Simulation summary

| Formula | Case | Theory | Remark | Result |
|---|---|---|---|---|
| a Ge dangling bond (backed by three Ge) with added OH near the interface of HfO2 on Ge(001) | 0.6 Å into the Ge from interface 2, the lower (001) face of Ge against HfO2 | HISS | one site in one model; the site was built around H, so may be tight; a lower structure may be missing; the passivant also bonds to other atoms; not checked against measurements | OH-radical binding energy (bound if >0), q = -1 before and after binding 2.67 eV |
| Si dangling bond (backed by two Si and one O) with added OH near the interface of SiO2 on Si0.75Ge0.25(001) strained to Si | 0.8 Å from interface 2 on the Si0.75Ge0.25 side | HISS | one site in one model; the site was built around H, so may be tight; a lower structure may be missing; not checked against measurements | OH-radical binding energy (bound if >0), q = 0 before and after binding 4.45 eV; binding energy of OH (positive for bound) referenced to the free OH radical, EF at the valence-band maximum of Si0.75Ge0.25 4.03 eV; OH-radical binding energy, positive if bound, Fermi level at the gap center of Si0.75Ge0.25 4.45 eV; binding energy (positive if bound) relative to a free OH radical, Fermi level at the CBM of Si0.75Ge0.25 4.45 eV |
| In dangling bond (backed by two P and one O) with added OH near the interface of Al2O3 on In-terminated InP(001) | interface 1 (cation-terminated upper (001) face of InP under Al2O3), 0.4 Å into InP | hybrid DFT (HSE06) | one site in one model; the site was built around H, so may be tight; a lower structure may be missing; the passivant also bonds to other atoms; not checked against measurements | OH-radical binding energy (bound if >0), q = 0 before and after binding 3.97 eV; binding energy (positive if bound) relative to a free OH radical, Fermi level at the CBM of InP 3.97 eV |